DFT results

HSE06 hybrid DFT gives Li₂B₂Se₃S (C2, No. 5) a mean bond length at the Se site for 2-fold coordination of 2.072 angstrom and a mean bond length at the S site for 2-fold coordination of 1.922 angstrom.
HSE06 hybrid DFT predicts that Ga₂Te₂Se (Cc, No. 9) has a mean bond length at the Se site for 2-fold coordination of 2.359 angstrom and a mean bond length at the Te site for 2-fold coordination of 2.659 angstrom.
HSE06 hybrid DFT gives Ga₂Al₂TeSe₅ (P1, No. 1) a mean bond length at the Se site for 2-fold coordination of 2.422 angstrom.
r²SCAN+D3(BJ) gives Sb₂Ga₂STe₃Se₂ (Cm, No. 8) a mean bond length at the Se site for 2-fold coordination of 2.633 angstrom and a mean bond length at the Te site for 2-fold coordination of 2.811 angstrom.
r2SCAN meta-GGA gives Na₃Cu₃P₂Se₇S (P1, No. 1) a mean bond length at the Se site for 2-fold coordination of 2.327 angstrom.